According to r²SCAN+rVV10, the etch step (*O)2ZrF2 + HCl(g) → (*O)ZrClF2···*OH (HCl adding across the Zr-O back bond; once the site has reacted with 1 HF; Zr in place of the reacting Si atom; the site also has a dative bond to *OH) on (101)-oriented α-cristobalite SiO₂ with 4.9 single surface silanol groups per square nanometer (1.63 nm² surface cell) (remark: charges from the smooth valence density) has a net charge of the gas-derived atoms at the transition state from Bader analysis of -0.05 e and a Bader charge summed over all atoms from the incoming gas in the adsorbed-product configuration of 0.00 e. At the r²SCAN+rVV10 level, the etch step (*N)2(*NH)Si(CF3) + HF(g) → (*N)2SiF(CF3) + *NH2 (HF breaking the Si-N back bond (to *NH)) on β-Si₃N₄(0001) (NH₂: 6.0 nm⁻², NH: 6.0 nm⁻²) (1.50 nm² surface cell) (remark: charges from the smooth valence density) shows a Bader charge summed over all atoms from the incoming gas in the adsorbed-product configuration of -0.34 e. According to r²SCAN+rVV10, the etch step PF3(g) → F (on 1 In and 1 Zn) + PF2 (on 1 O) (PF3 breaking its P-F bond) on unterminated a-InGaZnO₄ slab (1.16 nm² surface cell) (remark: one patch of a glass that a learned potential made; charges from the smooth valence density) has a net charge of the gas-derived atoms at the transition state from Bader analysis of -0.12 e and a Bader charge summed over all atoms from the incoming gas in the adsorbed-product configuration of -0.01 e. According to r²SCAN+rVV10, the etch step *GaF3 + HF(g) → *GaF3-F + H (on 1 O) (HF splitting its H-F bond) on fluorinated β-Ga2O3(010), with 2.9 terminal F and 8.7 bridging F per nm² (1.37 nm² surface cell) (remark: the surface is metastable, as it has a lower form; charges from the smooth valence density) has a net charge of the gas-derived atoms at the transition state from Bader analysis of -0.01 e and a Bader charge summed over all atoms from the incoming gas in the adsorbed-product configuration of 0.00 e. According to r²SCAN+rVV10, the etch step HF(g) → F (on 1 Zr) + H (on 1 O) (HF splitting its H-F bond, starting over Zr and O) on bare monoclinic ZrO2(001) (1.07 nm² cell) (remark: the surface is metastable, as it has a lower form; charges from the smooth valence density) has a Bader charge summed over all atoms from the incoming gas in the adsorbed-product configuration of -0.07 e. At the r²SCAN+rVV10 level, the etch step HCl(g) → Cl (on 1 Al) + H (on 1 O) (HCl splitting its H-Cl bond, starting over Al and O) on amorphous Al₂O₃ slab carrying 7.2 F atoms per nm² of surface (1.11 nm² surface cell) (remark: one patch of a glass that a learned potential made; the surface is metastable, as it has a lower form; charges from the smooth valence density) shows a net charge of the gas-derived atoms at the transition state from Bader analysis of -0.07 e. According to r²SCAN+rVV10, the etch step SF4(g) → F (on 1 Ti) + SF3 (on 1 O) (SF4 breaking its S-F bond) on bare anatase TiO2(101) (1.16 nm² cell) (remark: charges from the smooth valence density) has a Bader charge summed over all atoms from the incoming gas in the adsorbed-product configuration of -0.08 e. At the r²SCAN+rVV10 level, the etch step PF3(g) → F (on 2 Zn) + PF2 (on 1 O and 1 Zn) (PF3 breaking its P-F bond) on adsorbate-free wurtzite-type ZnO(101̄0) (1.34 nm² surface cell) (remark: the saddle covers only a later part of the step; charges from the smooth valence density) shows a net charge of the gas-derived atoms at the transition state from Bader analysis of -0.03 e.